Task: estimate the PET-MAD-S 1.6 (machine-learned potential) result for Cu3AsS4 in P-43m, #215 ((111) plane strained biaxially by +3%, remaining dimensions unchanged).
Answer: lowest zone-center optical phonon frequency (negative if imaginary) 84.22 1/cm

Task: estimate the PBEsol+DMFT result for TaW2MoP4 in C2.
Answer: highest long-lived on-site d-electron moment in the paramagnetic (PM) phase 0.097 μ_B, largest instantaneous d-electron local moment 1.723 μ_B and quasiparticle mass enhancement 1.030

Task: estimate the HSE06 result for Sc2ZrTiIn2 in P-3m1, #164.
Answer: volume per atom 22 Å³/atom

Task: estimate the HSE06 result for ZnIn4P4S in R3m, #160.
Answer: volume per atom 25 Å³/atom

Task: estimate the PBEsol result for NbNi2 in Cmcm, #63.
Answer: density of states N(E) averaged over approximately E_F ± 0.2 eV 0.700 states/eV per atom, polycrystalline shear modulus in the Voigt-Reuss-Hill approximation 64.84 GPa, Hill Young's modulus E_H 176.9 GPa, Drude ħω_p (rms average over x, y and z) 4.045 eV, direction-averaged ρλ 12.16 10⁻¹⁶ Ω m² and Voigt-Reuss-Hill Poisson ratio ν_VRH 0.364

Task: estimate the HSE06 result for MgNbGa2 in P4/mmm, #123.
Answer: formation energy from the elements -0.2 eV/atom

Q: What does r²SCAN give for Mo2Ru4AgAl in R-3m (-2.4% uniaxial strain along [0001]) (remark: without LO-TO splitting)?
A: The highest optical phonon frequency at Γ is 389 1/cm.

Q: What does PET-MAD-S 1.6 (machine-learned potential) give for Sn2Si3C3 in Pm, #6 (remark: without LO-TO splitting)?
A: The highest optical phonon frequency at Γ is 1073 1/cm.

Task: estimate the HSE06 result for Pb2SeTe in P4/nmm, #129 ((001) plane strained biaxially by +2.4%, remaining dimensions unchanged) (remark: without LO-TO splitting).
Answer: highest optical phonon frequency at Γ 125 1/cm

Q: What does HSE06 give for SnB2TiO6 in R-3, #148?
A: The calculated band gap is 3.2 eV.

Task: estimate the PBEsol result for Tl2HSBr in P21/m, #11 (under uniaxial strain of +2% in the [100] direction, other dimensions fixed).
Answer: calculated lowest direct band-gap energy E_dir 1.630 eV

Q: What does SCAN+rVV10 give for zinc titanium nitride in I-42d, #122 (applied [001]–[100] shear of +2.25%)?
A: The calculated band gap is 2.0 eV.

Q: What does r²SCAN give for SrCaBi2O6 in R3, #146?
A: The harmonic average of the effective mass of holes over crystal directions is 2.506 m0, the max. Γ phonon freq. (computed cell) is 611.8 1/cm and the alloy formation enthalpy from the R3 parent compounds CaBiO3 and SrBiO3 is -20.57 meV atom⁻¹.

Q: What does PET-OMat-S (machine-learned potential) give for HfTiMnCo in P4mm, #99 (remark: without LO-TO splitting)?
A: The highest optical phonon frequency at Γ is 297 1/cm.

Task: estimate the PBEsol result for tantalum diarsenide in P-1, #2.
Answer: polycrystalline shear modulus in the Voigt-Reuss-Hill approximation 104.3 GPa, Hill Young's modulus E_H 253.0 GPa, Voigt-Reuss-Hill Poisson ratio ν_VRH 0.213, polycrystalline longitudinal sound velocity 5.258 km s⁻¹, transverse acoustic velocity v_T in polycrystalline form 3.174 km s⁻¹ and Debye temperature from elastic wave velocities 401.0 K

Task: estimate the r²SCAN result for NaAlSbH in R3m, #160.
Answer: calculated band gap 1.6 eV

Q: What does PET-OMat-S (machine-learned potential) give for TiRuV2N4 in P3m1, #156?
A: The volume per atom is 11 Å³/atom.

Task: estimate the PBEsol result for lead hafnate in R3c, #161.
Answer: static ε_r 74
When PbHfO3 (perovskite) is measured, the static permittivity is 100.

Task: estimate the HSE03 result for CdSn3Se4 in P4/mmm.
Answer: volume per atom 26 Å³/atom

Task: estimate the PBEsol+DMFT result for MnRhPtGa in F-43m (on the lattice of MnRhPtAl).
Answer: highest long-lived on-site d-electron moment in the paramagnetic (PM) phase 3.903 μ_B and largest instantaneous d-electron local moment 4.009 μ_B

Q: What does PBEsol give for AgSb2 in P-3m1, #164?
A: The calculated band gap is 0.0 eV.

Task: estimate the PBEsol result for Sc5AlN6 in P2/m, #10.
Answer: bulk modulus 217 GPa

Q: What does LDA give for AlCoB in P4/nmm, #129?
A: The density of states N(E) averaged over approximately E_F ± 0.2 eV is 0.424 states/eV per atom.

Task: estimate the PBEsol result for Cs2AsBr5 in I4mm, #107.
Answer: volume per atom 38 Å³/atom